At the rev-vdW-DF2 level, the reaction 16/3 Al3Sc(s) + Sc(Me-amd)3(g) → 4 Al4C3(s) + 1/3 ScH2(s) + 6 ScN(s) + 79/6 H2(g) (Me-amd: N,N'-dimethylacetamidinate) (remark: this method missed its lab check, putting depositions too far uphill) shows a ΔE$_{rxn}$ (electronic) of -13.82 eV, a thermodynamic driving force as ΔG of reaction at 200 °C, each gas at 1 bar of -22.47 eV, a thermodynamic driving force as ΔG of reaction at 300 °C, each gas at 1 bar of -23.59 eV and a thermodynamic driving force as ΔG of reaction at 400 °C, each gas at 1 bar of -24.75 eV. According to optB88-vdW//rev-vdW-DF2, an adlayer of RhCp on Rh(211) (1.78 nm² cell) (remark: not checked against measurements; lies above a mixture of thinner and denser layers in rev-vdW-DF2) has an average formation energy per adsorbate at a coverage of 3.9 nm⁻², relative to bulk Rh and gas-phase CH$_{4}$ and H$_{2}$ of 4.70 eV. At the PBE0-D3(BJ) on r²SCAN+rVV10 geometries level, the reaction Si-N + H2O → Si-OH + H-N of one molecule with one Si-N bond in hydrogenated amorphous SiCN with 39 atomic percent hydrogen (simulated as Si$_{36}$N$_{22}$C$_{28}$H$_{54}$) (at one 1.77 Å bond picked as typical, with the attacked Si bonded to 1 N and 3 C, and the leaving N to 3 Si at angles of 113° and 119° to the bond) (remark: the glass is a bond-switching model) shows a calculated zone-center band gap of the bare supercell before adding the molecule of 5.49 eV, a calculated zone-center band gap of the supercell with the intact molecule next to the reaction site of 5.49 eV, a calculated zone-center band gap of the transition-state supercell of 5.47 eV and a calculated Γ-point band gap of the product supercell of 5.53 eV. At the r²SCAN+rVV10//rev-vdW-DF2 level, CH$_{2}$OH* → HCHO* + H* on Ir(211) (remark: not checked against measurements) shows a ΔE of reaction with adsorbates at infinite separation of -0.51 eV. At the r²SCAN molecular dynamics level, a recoiling Si atom in Si in Fd-3m (bonded to 4 Si, 144-atom cell at 0 K, kicked along [1 0.47 0.85], 16° from pointing at a bonded neighbour, on a line that passes 0.7 Å from the Si atom 2.3 Å ahead) shows a peak kinetic energy of the most energetic secondary recoil for a primary recoil of 6.91 eV of 3.6 eV, a peak kinetic energy of the most energetic secondary recoil for a primary recoil of 8.29 eV of 4.4 eV, a peak kinetic energy of the most energetic secondary recoil for a primary recoil of 9.95 eV of 5.4 eV, a peak kinetic energy of the most energetic secondary recoil for a primary recoil of 11.9 eV of 6.7 eV, a peak kinetic energy of the most energetic secondary recoil for a primary recoil of 13.1 eV of 7.4 eV and a peak kinetic energy of the most energetic secondary recoil for a primary recoil of 14.3 eV of 8.2 eV. According to rev-vdW-DF2, the band of the antisymmetric Hf-O stretch of O bonded to three Hf (mixed with the skeletal bend at Hf bonded to seven O; antisymmetric Hf-O stretch of O bonded to two Hf; one mode per cell) at the reacting site after the step (O)2HfCl2* + H2O → (O)2HfCl(OH)* + HCl (earlier: HfCl4 binds at O-H and loses Cl as HCl, then the grafted group loses Cl as HCl to another O-H) on hydroxylated monoclinic HfO2(-111), with 2.3 terminal OH and 2.3 bridging OH per nm² (1.3 nm² cell) (remark: not checked against measurements; the product may have lower forms) has an infrared intensity I$_{⊥}$ (per cell, field perpendicular to the surface plane) of 210 km/mol. According to r²SCAN+rVV10, Ga,Ta-codoped polar orthorhombic Hf$_{0.5}$Zr$_{0.5}$O$_{2}$ (Pca2₁) with 6.25% Ga and 6.25% Ta on the cation sites (stress-free, one quasi-random Hf14Zr14Ga2Ta2O64 cell) has a cell volume divided by the number of cation sites of 33.19 Å³ and a mean polar shift of the anions from ideal fluorite positions of 0.262 Å. At the PBEsol + Boltzmann transport level, Si-terminated ThSi2-type LaSi2(001) with a flat, clean surface (cut with its top layer 1.09 Å above the next (Si) layer, primitive surface cell) (remark: the same calculation in r2SCAN missed its lab check on pure metals) shows a 1 - p (0 for a specular surface) of 0.237, a surface-scattering contribution to the resistivity–thickness product per surface, thick-film limit, averaged over current directions of 5.70 μΩ cm nm, a Δρ·d per surface (thick-film limit, current along the less resistive of two orthogonal surface axes) of 5.62 μΩ cm nm, a thick-film (ρ − ρ$_{bulk}$)·d per surface for current along the more resistive of two perpendicular in-plane axes of 5.78 μΩ cm nm, a non-specularity 1 − p of electron scattering, unrelaxed geometry (0 if specular) of 0.255 and a surface-scattering contribution to the resistivity–thickness product per surface, thick-film limit, for fully diffuse scattering (p = 0) of 24.08 μΩ cm nm.